N at the bcc Mo Σ9 (114)[1-10] symmetric tilt GB, most stable interstitial site, one solute atom per 0.84 nm²; r²SCAN (remark: this method missed its lab check); solute trapping energy relative to an interstitial site in bulk Mo, negative if trapped: -2.25 eV